Crystal & Symmetry & Theory & Effective static dielectric constant seen by a point charge \\
\hline
Be2SnGeAs4 & I-4 & r2SCAN & 12.8 \\
AgGa5Te8 (silver gallium telluride) & P-42m, No. 111 & r²SCAN+rVV10 & 12.7 \\
Cu3TaSe3S & R3m & r2SCAN & 6.7 \\
Cs2SiS3 & C2/m, No. 12 & r2SCAN & 7.1 \\